Calculated properties

1. K3Nb3O12B2 (space group P-62m): r2SCAN absolute value of eQV_zz/h at the niobium nucleus 40.4 MHz, highest zero-field quadrupole resonance frequency of the Nb nuclei 6.72 MHz, Vzz at the B nucleus 2.41 ×10²¹ V/m², B-site field-gradient asymmetry parameter 0.00, absolute value of eQV_zz/h at the boron nucleus 2.36 MHz, highest zero-field quadrupole resonance frequency of the B nuclei 1.18 MHz
2. Cr2SrRb3Cl9 (space group P-3m1): r2SCAN+U+rVV10 calculated Eg 0.00 eV
3. Ga2CuIrLa (space group P4/nmm): r2SCAN cell volume per atom 18.5 Å^3/atom
4. Mo3RbSe3 (space group P63/m): r2SCAN 4p-projected electron count per Rb site in the occupied bands 6.0, occupied Rb 4p band centre relative to EF -12.37 eV, 4d-projected electron count per Mo site in the occupied bands 5.1, occupied Mo 4d band centre relative to EF -3.30 eV, 4p-projected electron count per Se site in the occupied bands 4.6, occupied Se 4p band centre relative to EF -4.06 eV
5. C10H10F2N2O4 (space group P21): r2SCAN+rVV10 cell volume per atom 8.8 Å^3/atom
6. Ru2MnCsO8 (space group P-1): r2SCAN energy above the convex hull 140 meV/atom, cohesive energy of the solid 4.55 eV per atom, ρ 4.25 g/cm3
7. RbAgCmTe3 (space group Cmcm): r2SCAN+rVV10 density of states at the Fermi level 0.55 per eV per atom
8. C4H14F4N2O2V (space group P-1): r2SCAN+rVV10 shifted to the HSE06 gap direct optical absorption onset E_onset at 1 μm⁻¹ 7.25 eV, calculated absorption onset relative to the band gap 3.05 eV, direct optical absorption onset E_onset at 10 μm⁻¹ 7.40 eV, α_direct at λ = 589 nm 0.00 per μm, limiting efficiency of a 0.5-micrometre-thick solar cell based on the direct absorption spectrum 0.0 %
9. Ag2Sr2Ge (space group C2/c): r2SCAN Bader partial charge averaged over Sr sites 1.33 e, Bader partial charge averaged over Ag sites -0.73 e, Bader partial charge averaged over Ge sites -1.19 e
10. SnAg4Sr2Sb3 (space group P-4m2): r2SCAN+rVV10 5s-projected electron count per Sb site in the occupied bands 1.7, occupied Sb 5s band centre relative to EF -9.49 eV, 5p-projected electron count per Sb site in the occupied bands 4.2, occupied Sb 5p band centre relative to EF -2.75 eV
11. RhCa2SrBa (space group P4/mmm): r2SCAN density of states at the Fermi level 0.56 per eV per atom
12. La4As2O3S6 (space group Iba2): HSE06 calculated Eg 2.72 eV
13. BiRhY4 (space group P21/m): r2SCAN Y 4d projected DOS at the Fermi level (states/eV per Y atom) 0.84, Rh 4d projected DOS at the Fermi level (states/eV per Rh atom) 0.20, Bi 6s projected DOS at the Fermi level (states/eV per Bi atom) 0.018, Bi 6p projected DOS at the Fermi level (states/eV per Bi atom) 0.15
14. HoDyTl2Se4 (space group P2/m): r2SCAN+rVV10 cell volume per atom 28.2 Å^3/atom
15. Ni2PdPtSi2 (space group P4mm): HSE06 calculated SOC-corrected band gap 0.00 eV
16. Y4CoNi3 (space group Pmm2): r2SCAN maximum integrated spin magnetization within an atomic sphere 1.52 μ_B
17. Li4Y3PuSe8 (space group R-3m): HSE06 calculated Eg 2.12 eV
18. Co2MgLaGe2 (space group P4mm): r2SCAN 5d-projected electron count per La site in the occupied bands 2.4, occupied La 5d band centre relative to EF -2.35 eV, 4f-projected electron count per La site in the occupied bands 0.2, occupied La 4f band centre relative to EF -1.61 eV, 3d-projected electron count per Co site in the occupied bands 8.0, occupied Co 3d band centre relative to EF -1.88 eV
19. Cu2ZnGeSe4 (space group I-4): r2SCAN shifted to the HSE06 gap calculated absorption onset relative to the band gap 0.07 eV, direct optical absorption onset E_onset at 10 μm⁻¹ 1.89 eV, α_direct at λ = 589 nm 21 per μm, limiting efficiency of a 0.5-micrometre-thick solar cell based on the direct absorption spectrum 30.5 %
20. Co3Fe4(PO4)6 (space group P-1): r2SCAN+U shifted to the HSE06 gap refractive index extrapolated to infinite wavelength 1.86, electronic part of the relative permittivity (εel) 3.46, real refractive index (589 nm) 1.92, birefringence in the long-wavelength limit 0.048, birefringence Δn at 589 nm 0.057, Abbe number Vd 16
21. Y8CO4N3 (space group R-3m): r2SCAN free-carrier plasma energy without interband screening 5.27 eV, minimum unscreened ħω_p over polarizations 5.09 eV, lowest-energy plasmon 2.12 eV, energy width of the transparent range above the plasmon 0.23 eV, plasmonic figure of merit −ε′/ε″ at 633 nm 1.6, solar absorptance of an opaque sample 40 %
22. CuBiTe2 (space group Pnma): r2SCAN+rVV10 absolute value of eQV_zz/h at the copper nucleus 2.76 MHz, highest zero-field quadrupole resonance frequency of the Cu nuclei 1.43 MHz
23. C24H35I2NO5 (space group P1): r2SCAN+rVV10 shortest H–I distance 2.53 Å
24. Mo6HoS8 (space group R-3): r2SCAN free-carrier plasma energy without interband screening 1.48 eV, minimum unscreened ħω_p over polarizations 0.99 eV, lowest-energy plasmon 21.76 eV, solar absorptance of an opaque sample 60 %, daylight transmittance of a 10 nm film 25 %, energy width ΔE of the hyperbolic window 0.00 eV